evGW0@r²SCAN gives YCuMo2O8 [P-1] a median energy of optical transitions of 6.196 eV.

hybrid DFT (HSE06) predicts that a neutral Hf vacancy defect (Vac_Hf) (site 2 of 2) in YSc2Hf3N6 (yttrium scandium hafnium nitride) [C2/m] (36-site supercell) has a density of states N(E) averaged over approximately E_F ± 0.4 eV of 0.167 states/eV per atom.

hybrid DFT (HSE06) gives K substituting for Sr (K_Sr) (next to 4 Rh and 4 Si) in GeRh2SiSr2 [P4mm] (substitution level 1/8) a substitution energy E_sub of 1.31 eV.

MACE-MPA-0 (machine-learned potential) gives Nb substituting for Ta (Nb_Ta) (next to 7 Al, 5 Cu, 1 Ta and 3 W) in Ta3WCu4Al4 intermetallic [Cm] (substitution level 1/9) a substitution energy E_sub of -0.07 eV.